DFT results

When substitutional Ti at the Ru site of the Σ5 (310)[001] symmetric tilt grain boundary in CsCl-type RuAl (A = 0.84 nm² per solute) is calculated with GGA-PBEsol (remark: not checked against measurements), the Rice-Wang strengthening energy per solute atom (positive = strengthening, negative = embrittling), solute in its most stable site on either fracture surface is -0.63 eV.
When the etch step (*Ge)2GeCl2 + Cl(g) → (*Ge)GeCl3 + *Ge• (Cl• breaking the Ge-Ge back bond; once the site has reacted with 1 Cl2) on Ge(100)-(2×1) slab fully Cl-capped at the dimers, one Cl per dimer atom (1.28 nm² surface cell) is calculated with r2SCAN+rVV10 (remark: includes the strain of a crowded layer), the ΔZPE of activation from the adsorbed state is 0.00 eV.